Calculations on Ge2PdPt in No. 26 with DFT-r2SCAN yield a density of states within about 0.2 eV of the Fermi level of 0.229 states/eV per atom. With DFT-PBE, we obtain for a thin (110)-oriented layer of O2Ti (t ≈ 10 Å, outermost O atoms replaced with Se) (remark: doubtful) a density of states within about 0.2 eV of the Fermi level of 0.269 states/eV per atom and a spin polarisation near the Fermi level of 33.08 %.